DFT results

formula	symmetry	method	result
Y3AuZn2	P4/mmm, No. 123	DFT (r2SCAN)	mass density 7.234 g cm⁻³; average nearest-neighbour interatomic distance 3.077 angstrom; length of lattice vector a 3.575 angstrom; lattice constant c 10.68 angstrom; average nearest-neighbor distance at the 8-coordinate Au site 3.095 angstrom
LaYV2O8	I-4m2, No. 119	MACE-MPA-0 (machine-learned potential)	average volume per atom 14.8 Å³ per atom
Heusler ScPt2In	-	DFT (r2SCAN)	mean density of states in a window of roughly ±0.2 eV centred on EF 0.423 states/eV per atom; average Fermi velocity 7.946 10⁵ m/s; orientationally averaged unscreened plasma frequency 6.423 eV; ρ × λ (directional average) 9.771 10⁻¹⁶ Ω m²
Nb2Ru	I4/mcm, No. 140	HISS	lowest Γ-point phonon frequency excluding acoustic modes (imaginary reported as negative) -60.23 cm-1